the dissociation of adsorbed NH2 into adsorbed NH and H on Ru(10-11) was studied in harmonic transition-state theory on r2SCAN+rVV10//rev-vdW-DF2 (remark: the same calculation in rev-vdW-DF2 missed its lab check on barriers), where its log10 of the forward rate constant in s⁻¹ (200 °C) equals 7.3, its log10 of the forward rate constant in s⁻¹ (300 °C) equals 8.3, its log10 of the forward rate constant in s⁻¹ (400 °C) equals 9.1 and its log10 of the backward rate constant in s⁻¹ (300 °C, per site at unit coverages) equals 0.6.
the elementary step Mo(CH2CHCHCH2)(CH2CHCHCH)* + * → Mo(CH2CHCHCH2)* + CH2CHCHCH* on Mo(110) was studied in harmonic transition-state theory on RPBE//rev-vdW-DF2, where its log10 of the forward rate constant in s⁻¹ (200 °C) equals 3.1, its log10 of the forward rate constant in s⁻¹ (300 °C) equals 4.7, its log10 of the forward rate constant in s⁻¹ (400 °C) equals 5.8 and its log10 of the backward rate constant in s⁻¹ (300 °C, per site at unit coverages) equals 3.6.